{"formula": "Rb2PdH4", "sg": "I4/mmm", "xc": "DFT-PBEsol", "remark": "doubtful", "hole conductivity effective mass (directional harmonic mean) [m0]": 7.065}
{"formula": "Pt₅In", "case": "thin (010)-oriented layer, t_film ≈ 8 Å, surface ∥ parent {110}_cubic, outermost Pt → Pd", "xc": "DFT-r2SCAN", "workfunction [eV]": 4.7}
{"formula": "RuNi₈", "sg": "I4/mmm", "xc": "DFT-HSE06", "remark": "doubtful: it includes the strain energy of another functional's geometry", "E_f [eV per atom]": 0.0}
{"formula": "Ga7AlSiAs7", "sg": "P1", "case": "close pair", "xc": "DFT-r2SCAN", "remark": "doubtful", "binding energy Eb of the defect pair (negative for attraction) [eV]": -0.015}
{"formula": "Sr₂Rh₅Ge₄", "sg": "Fmmm", "case": "neutral rhodium vacancy defect (VRh) (site 3 of 3), 33-atom simulation cell, with respect to the elemental phases", "xc": "DFT-r2SCAN", "energy of formation [eV]": 1.7}
{"formula": "Ti2NbGe6", "sg": "C222", "case": "(001) surface, 20.2 Å film", "xc": "HSEsol", "workfunction [eV]": 4.2}
{"formula": "SrMg2Rh", "sg": "R3m", "case": "(11-20) surface, 11.5 Å film", "xc": "PET-MAD-S 1.6 (machine-learned potential)", "surface formation energy [J m⁻²]": 0.8}
{"formula": "La2PdIn2", "sg": "C2/m", "case": "(010) surface, 8.0 Å film", "xc": "DFT-r2SCAN", "workfunction [eV]": 2.9}
{"formula": "Sr2Zn2HgAl", "sg": "P-6m2", "xc": "DFT-HSE06", "remark": "doubtful: it includes the strain energy of another functional's geometry", "excess enthalpy over a mechanical mixture of P-6m2 Sr₂Zn₃Al and P-6m2 Sr₂Hg₃Al [meV/atom]": -11.48}
{"formula": "BeZnGe₂As₄", "sg": "I-42m", "xc": "DFT-r2SCAN", "mean atomic volume [A^3/atom]": 21}
{"formula": "Ti₅Ru₆Al", "sg": "Immm", "case": "neutral ruthenium vacancy defect (VRu) (next to 1 Al and 7 Ti), 24-atom simulation cell", "xc": "optB88-vdW", "DOS near EF (about ±0.4 eV) [states/eV per atom]": 0.483}
{"formula": "Hf2MnCo3", "sg": "R-3m", "case": "neutral Mn vacancy, 24-atom cell", "xc": "PBEsol+DMFT", "largest screened d-shell local moment in the paramagnetic phase [μ_B]": 1.494, "largest instantaneous d-shell magnetic moment [μ_B]": 2.441}
{"formula": "Cu₂ZrS₃", "sg": "C2/m", "case": "(001) slab, 12.8 Å thick film", "xc": "DFT-PBEsol", "ionization potential [eV]": 4.7}
{"formula": "NaZnCdInS4", "sg": "Cm", "xc": "DFT-r2SCAN", "Hill shear modulus [GPa]": 14.19, "E_Hill [GPa]": 38.75, "highest Γ-point phonon frequency of the simulation cell [cm-1]": 335.9, "excess enthalpy over a mechanical mixture of Cm NaCd₂InS₄ and Cm NaZn₂InS₄ [meV/atom]": 1.923, "Hill-averaged Poisson ratio": 0.366, "longitudinal sound velocity vl (polycrystalline) [km s⁻¹]": 4.192}
{"formula": "Ca₂Pt₇ZnP₃", "sg": "I-4m2", "case": "neutral phosphorus vacancy defect (VP) (4-fold site), 26-atom simulation cell", "xc": "rev-vdW-DF2", "DOS near EF (about ±0.4 eV) [states/eV per atom]": 0.348}
{"formula": "Mo₅Ru₈Co", "sg": "Cm", "xc": "optB88-vdW", "DOS near EF (about ±0.4 eV) [states/eV per atom]": 1.017}
{"formula": "SrGe₂IBr₅", "sg": "Cm", "xc": "rev-vdW-DF2", "excess enthalpy over a mechanical mixture of C2/m SrGe₂Br₆ and C2/m SrGe₂I₆ [meV/atom]": 0.280}
{"formula": "MgPtCu₄", "sg": "F-43m", "case": "indium dopant on a magnesium site (InMg), substituted fraction x = 1/4", "xc": "DFT-r2SCAN", "a [Å]": 6.813, "average nearest-neighbor distance at the 16-coordinate dopant site [Å]": 2.872, "volume change per atom [%]": 0.795}
{"formula": "PtPdTe₂Se₂", "sg": "P2₁/c", "case": "chlorine dopant on a selenium site (ClSe), substituted fraction x = 1/8", "xc": "r²SCAN+rVV10+SOC", "calculated energy of the lowest unoccupied state relative to the highest occupied state [eV]": 0.000}
{"formula": "TiNiSnS₃", "case": "2D sheet", "xc": "DFT-r2SCAN", "workfunction [eV]": 4.0}
{"formula": "In₄N₂PAs", "sg": "P3m1", "case": "tellurium dopant on a phosphorus site (TeP), substituted fraction x = 1/4", "xc": "SOGGA11", "remark": "doubtful: it includes the strain energy of another functional's geometry", "energy of substitution [eV]": 0.5}
{"formula": "Nb₂CN", "sg": "P3m1", "xc": "DFT-r2SCAN", "DOS near EF (about ±0.4 eV) [states/eV per atom]": 0.367}
{"formula": "K₂TlVSe₄", "sg": "I-42m", "case": "(001) slab, 15.3 Å thick film", "xc": "DFT-r2SCAN", "surface formation energy [J m⁻²]": 0.2}
{"formula": "Ba2HfZrSn4O14", "sg": "C2", "xc": "DFT-r2SCAN", "E_f [eV per atom]": -2.5}